Ag8As [I4/mmm], (100) surface, 8.7 Å film; r²SCAN+SOC (remark: doubtful: it includes the strain energy of another functional's geometry); surface energy σ: 0.97 J/m²
calcium hexafluorotitanate (CaTiF6) [Fm-3m], (001) face, 16.5 Å thick film; DFT (PBEsol); surface energy σ: 0.27 J/m²
L12 TiIr3 (111), 8.9 Å thick film; optB88-vdW; surface energy σ: 2.78 J/m²
K2CdGeSe4 (100) [I-4], 11.3 Å thick film; hybrid DFT (HSE06); surface energy σ: 0.21 J/m²
gallium niobate (GaNbO4) [P2/c], (001) face, 12.4 Å thick film; hybrid DFT (HSE06); surface energy σ: 1.30 J/m²
lithium monophosphide (LiP) [P21/c], (010) face, 4.9 Å thick film; DFT (r2SCAN); surface energy σ: 0.60 J/m²
LaPdHg (10-10) [P-62m], 13.4 Å thick film; PET-OMAD-S (machine-learned potential); surface energy σ: 1.01 J/m²
ordered Hg0.5Zn0.5S0.25Te0.75 (010) [Cm], 10.8 Å thick film; DFT (r2SCAN); surface energy σ: 0.17 J/m²